{"formula": "isolated neutral Ru–Pb atom pair", "case": "lowest electronic state found, head-on collision, vs. center-of-mass energy", "xc": "scalar-relativistic CCSD(T)", "remark": "not checked against measurements", "distance of closest approach (at 1000 eV) [Å]": 0.751, "distance of closest approach (at 3000 eV) [Å]": 0.551}
{"formula": "an isolated pair of neutral Re and Tl atoms", "case": "lowest electronic state found, head-on collision, by centre-of-mass energy", "xc": "scalar-relativistic Hartree-Fock", "remark": "not checked against measurements; lacks spin-orbit coupling, which matters here", "distance of closest approach (at 1 eV) [Å]": 2.486, "distance of closest approach (at 3 eV) [Å]": 2.231, "distance of closest approach (at 10 eV) [Å]": 1.906, "distance of closest approach (at 30 eV) [Å]": 1.622, "distance of closest approach (at 100 eV) [Å]": 1.300}
{"formula": "isolated neutral Tc–Re atom pair", "case": "lowest electronic state found, head-on collision, vs. center-of-mass energy", "xc": "scalar-relativistic Hartree-Fock", "remark": "not checked against measurements; lacks spin-orbit coupling, which matters here", "distance of closest approach (at 10 eV) [Å]": 1.682, "distance of closest approach (at 30 eV) [Å]": 1.414, "distance of closest approach (at 100 eV) [Å]": 1.166}